According to r2SCAN meta-GGA, V2Pd8Pt (C2/m) has a plasma frequency of 3.28 eV, a rms Fermi velocity of 2.79 ×10⁵ m/s, a resistivity times mean free path of 15.0 ×10⁻¹⁶ Ω m², a lowest plasma frequency of 2.91 eV, a highest plasma frequency of 3.52 eV and a resistivity times mean free path along best axis of 13.4 ×10⁻¹⁶ Ω m².
According to r2SCAN meta-GGA, Hf2W3Si4 (P21/c) has a plasma frequency of 3.28 eV, a rms Fermi velocity of 3.50 ×10⁵ m/s, a resistivity times mean free path of 17.0 ×10⁻¹⁶ Ω m², a lowest plasma frequency of 2.99 eV, a highest plasma frequency of 3.53 eV and a resistivity times mean free path along best axis of 15.3 ×10⁻¹⁶ Ω m².
According to r2SCAN meta-GGA, La2VPt3Ge4 (P-4m2) has a plasma frequency of 2.04 eV, a rms Fermi velocity of 3.60 ×10⁵ m/s, a resistivity times mean free path of 48.7 ×10⁻¹⁶ Ω m², a lowest plasma frequency of 0.93 eV, a highest plasma frequency of 2.40 eV and a resistivity times mean free path along best axis of 35.8 ×10⁻¹⁶ Ω m².
At the r2SCAN meta-GGA level, Sc6PtZn5 (Cmmm) shows a plasma frequency of 3.40 eV, a rms Fermi velocity of 3.57 ×10⁵ m/s, a resistivity times mean free path of 16.1 ×10⁻¹⁶ Ω m², a lowest plasma frequency of 2.57 eV, a highest plasma frequency of 4.05 eV and a resistivity times mean free path along best axis of 11.6 ×10⁻¹⁶ Ω m².
At the r2SCAN meta-GGA level, Nb2Pd9Zn (P4/mmm) shows a plasma frequency of 2.16 eV, a rms Fermi velocity of 3.64 ×10⁵ m/s, a resistivity times mean free path of 45.8 ×10⁻¹⁶ Ω m², a lowest plasma frequency of 1.77 eV, a highest plasma frequency of 2.32 eV and a resistivity times mean free path along best axis of 38.0 ×10⁻¹⁶ Ω m².
At the r2SCAN meta-GGA level, Ta5B2As (I4/mcm) shows a plasma frequency of 3.29 eV, a rms Fermi velocity of 5.30 ×10⁵ m/s, a resistivity times mean free path of 26.6 ×10⁻¹⁶ Ω m², a lowest plasma frequency of 3.25 eV, a highest plasma frequency of 3.37 eV and a resistivity times mean free path along best axis of 25.6 ×10⁻¹⁶ Ω m².
According to r2SCAN meta-GGA, Y5Te (P4/mmm) has a plasma frequency of 1.85 eV, a rms Fermi velocity of 2.23 ×10⁵ m/s, a resistivity times mean free path of 33.5 ×10⁻¹⁶ Ω m², a lowest plasma frequency of 1.64 eV, a highest plasma frequency of 1.95 eV and a resistivity times mean free path along best axis of 30.7 ×10⁻¹⁶ Ω m².
According to r2SCAN meta-GGA, Ag5As (Cm) has a plasma frequency of 5.68 eV, a rms Fermi velocity of 9.38 ×10⁵ m/s, a resistivity times mean free path of 15.0 ×10⁻¹⁶ Ω m², a lowest plasma frequency of 4.68 eV, a highest plasma frequency of 6.14 eV and a resistivity times mean free path along best axis of 12.7 ×10⁻¹⁶ Ω m².
According to r2SCAN meta-GGA, VRhGa2 (P4/mmm) has a plasma frequency of 2.88 eV, a rms Fermi velocity of 2.48 ×10⁵ m/s, a resistivity times mean free path of 17.5 ×10⁻¹⁶ Ω m², a lowest plasma frequency of 2.82 eV, a highest plasma frequency of 2.91 eV and a resistivity times mean free path along best axis of 16.1 ×10⁻¹⁶ Ω m².
According to r2SCAN meta-GGA, Cu5Zn5Ga2 (R-3m) has a plasma frequency of 7.25 eV, a rms Fermi velocity of 11.6 ×10⁵ m/s, a resistivity times mean free path of 11.1 ×10⁻¹⁶ Ω m², a lowest plasma frequency of 6.06 eV, a highest plasma frequency of 7.78 eV and a resistivity times mean free path along best axis of 9.71 ×10⁻¹⁶ Ω m².
At the r2SCAN meta-GGA level, Sr2RhPd3Ge4 (P-4m2) shows a plasma frequency of 4.56 eV, a rms Fermi velocity of 5.29 ×10⁵ m/s, a resistivity times mean free path of 13.3 ×10⁻¹⁶ Ω m², a lowest plasma frequency of 2.79 eV, a highest plasma frequency of 5.22 eV and a resistivity times mean free path along best axis of 9.90 ×10⁻¹⁶ Ω m².
At the r2SCAN meta-GGA level, Sr2ScHfO6 (C2/m) shows a plasma frequency of 1.59 eV, a rms Fermi velocity of 1.41 ×10⁵ m/s, a resistivity times mean free path of 29.2 ×10⁻¹⁶ Ω m², a lowest plasma frequency of 1.50 eV, a highest plasma frequency of 1.69 eV and a resistivity times mean free path along best axis of 26.7 ×10⁻¹⁶ Ω m².
According to r2SCAN meta-GGA, MnAu5Zn6 (Immm) has a plasma frequency of 6.49 eV, a rms Fermi velocity of 9.56 ×10⁵ m/s, a resistivity times mean free path of 12.4 ×10⁻¹⁶ Ω m², a lowest plasma frequency of 6.28 eV, a highest plasma frequency of 6.62 eV and a resistivity times mean free path along best axis of 12.1 ×10⁻¹⁶ Ω m².
At the r2SCAN meta-GGA level, Hf2ZrNi4Ge4 (Immm) shows a plasma frequency of 1.85 eV, a rms Fermi velocity of 2.56 ×10⁵ m/s, a resistivity times mean free path of 49.1 ×10⁻¹⁶ Ω m², a lowest plasma frequency of 1.10 eV, a highest plasma frequency of 2.38 eV and a resistivity times mean free path along best axis of 35.1 ×10⁻¹⁶ Ω m².
According to r2SCAN meta-GGA, Sr5Rh2Ag2 (Cmce) has a plasma frequency of 1.84 eV, a rms Fermi velocity of 2.78 ×10⁵ m/s, a resistivity times mean free path of 42.9 ×10⁻¹⁶ Ω m², a lowest plasma frequency of 1.71 eV, a highest plasma frequency of 1.96 eV and a resistivity times mean free path along best axis of 38.1 ×10⁻¹⁶ Ω m².
According to r2SCAN meta-GGA, YRu2 (P63/mmc) has a plasma frequency of 3.88 eV, a rms Fermi velocity of 3.15 ×10⁵ m/s, a resistivity times mean free path of 11.3 ×10⁻¹⁶ Ω m², a lowest plasma frequency of 3.64 eV, a highest plasma frequency of 4.34 eV and a resistivity times mean free path along best axis of 8.11 ×10⁻¹⁶ Ω m².